DFT results

compound & system & method & remark & shortest bond length I-Ru (to the surface) [Å] & longest bond length I-Ru (to the surface) [Å] & height above the adsorbate-free surface's top heavy atom [Å] \\
\hline
bare Ru(0001) & I atom (bonded to 3 Ru of the surface) of reacted EtI (split into C2H5 (on Ru) and I (on Ru)), coverage 0.99 per nm² & r2SCAN+rVV10 & other products may be lower & 2.71 & 2.74 & 2.2 \\